Simulation summary

- 3C-SiC in F-43m, Ir on Si's site, charge +1, no free-carrier scattering, 1e20 defects/cm³: HSE06 (partly with r2SCAN force constants) + T-matrix and Boltzmann transport (remark: the same calculation in r2SCAN missed its lab check on dopants that give free carriers; the defect's scattering is probably a little low; from a small supercell, whose images affect the defect strongly) lattice thermal conductivity at 200 K 211 W/(m K), lattice thermal conductivity at 400 K 152 W/(m K), lattice thermal conductivity at 600 K 116 W/(m K)
- α-aluminium oxide in R-3c, Se replacing O, neutral, 1e20 defects/cm³, averaged over directions: r2SCAN + T-matrix and Boltzmann transport (remark: this method missed its lab check) lattice thermal conductivity at 200 K 45.1 W/(m K), lattice thermal conductivity at 400 K 21.0 W/(m K), lattice thermal conductivity at 600 K 14.5 W/(m K)
- C in Fd-3m, Al on C's site, charge +1, 2 unpaired electrons, no free-carrier scattering, 1e20 defects/cm³: PBEsol (partly with r2SCAN force constants) + T-matrix and Boltzmann transport (remark: the same calculation in r2SCAN missed its lab check on dopants that give free carriers; leaves out scattering by the defect's spin or reorientation; rough, as its spin state depends on the k-points) lattice thermal conductivity at 200 K 1240 W/(m K), lattice thermal conductivity at 400 K 504 W/(m K), lattice thermal conductivity at 600 K 411 W/(m K)